{"compound": "Ti3O4", "space_group": "P21/m", "method": "GGA-PBE", "bulk modulus K [GPa]": 244}
{"compound": "UNI", "space_group": "P4/nmm, no. 129", "method": "the free ion's multiplets", "effective magnetic moment of the free f ion at 300 K [Bohr magnetons]": 3.7}
{"compound": "Ta6Ni7Ir2Pt5", "space_group": "Cm, no. 8", "method": "r²SCAN", "average volume per atom [Å³/atom]": 14.2}
{"compound": "TbRhBi", "space_group": "P63mc", "method": "r²SCAN", "direction-averaged CLTE at 300 K (full QHA with r2SCAN) [×10⁻⁶ K⁻¹]": 14.8, "percentage of the positive CTE contribution offset by negative-Grüneisen modes at 300 K (r2SCAN) [%]": 0.0}
{"compound": "LiBaSrAlO4", "space_group": "Cmc21, no. 36", "method": "GGA-PBE", "density ρ [g/cc]": 4.52, "ΔE vs. competing phases [meV/atom]": 47, "E_coh per atom [eV atom⁻¹]": 5.26}
{"compound": "Fe2NiSi6", "space_group": "Cmmm, no. 65", "method": "r²SCAN", "net spin moment [μ_B/atom]": 0.00}
{"compound": "CrAl", "space_group": "Pm-3m, no. 221", "method": "r²SCAN", "formation energy [eV atom⁻¹]": -0.23}
{"compound": "KAs2O3Cl", "space_group": "R3m", "method": "HSE", "theoretical smallest direct band-gap energy E_g,dir [eV]": 5.47}